First-principles data

Q: What does DFT-r2SCAN give for tetragonal ScPd₃Al₂ (space group P4/mmm)?
A: The hyperbolic bandwidth is 0.00 eV and the average interband ε₂ between 800 and 2500 nm is 30.

Q: What does DFT-r2SCAN give for Sc2Au2Zn15 (space group R-3m)?
A: The hyperbolic bandwidth is 0.00 eV and the average interband ε₂ between 800 and 2500 nm is 50.

Task: estimate the DFT-r2SCAN result for orthorhombic TiIrGa₂ (space group Cmcm).
Answer: hyperbolic bandwidth 0.00 eV and average interband ε₂ between 800 and 2500 nm 35

Task: estimate the DFT-r2SCAN result for tetragonal MgZr₄Zn (space group P4/mmm).
Answer: hyperbolic bandwidth 0.00 eV and average interband ε₂ between 800 and 2500 nm 38